Calculated properties

1. Cd$_{2}$SeS (P-4m2, no. 115): Stillinger-Weber (force field) energy of mixing ΔE$_{mix}$ (reference states: CdS and CdSe, both in space group F-43m) 5.056 meV per atom
2. Cd$_{4}$Se$_{3}$S (P-43m, no. 215): PET-OMAD-S+D3(BJ) (machine-learned potential) energy of mixing ΔE$_{mix}$ (reference states: CdS and CdSe, both in space group F-43m) 3.362 meV per atom